First-principles data

| compound | space group | theory | bulk modulus [GPa] |
|---|---|---|---|
| K$_{2}$PdF$_{3}$Br | Amm2 | SevenNet-0 (machine-learned potential) | 18 |